Zr2PbAsTe2 (P-4m2)
functional: HSE06+D3(BJ)
formation energy: -0.88 eV per atom

intermetallic NbNiPt (C2/c)
functional: r2SCAN
formation energy: -0.50 eV per atom

TaPt6Sn (P4/mmm)
functional: r²SCAN+rVV10
formation energy: -0.57 eV per atom

magnesium scandium carbide (MgSc₃C) (Pm3̄m)
functional: r2SCAN
formation energy: -0.43 eV per atom

cesium aluminum chloride (Cs₂AlCl₅) (I4mm)
functional: PBEsol
formation energy: -1.90 eV per atom

magnesium yttrium silicide (Mg₂YSi₂) (P4/mmm)
functional: PBEsol
formation energy: -0.42 eV per atom

Ru2Ti2CN (Pm)
functional: r2SCAN
formation energy: -0.62 eV per atom

PbSn₄SeTe₄ (I4mm)
functional: HSE06
formation energy: -0.32 eV per atom